DFT results

Calculations on a Sn monomer on W(110) with GGA-PBEsol (remark: the same calculation in r2SCAN+rVV10 missed its lab check on barriers) yield a hopping diffusion barrier in the easiest direction of 0.462 eV.